DFT results

[SevenNet-0 (machine-learned potential)] Ba₃Sc₂HfO₉ (P3̄m1), under biaxial strain of -0.5% in the (0001) plane: strain energy Es = 0.474 meV per atom, average in-plane normal stress (+ tensile, − compressive) = -1.018 GPa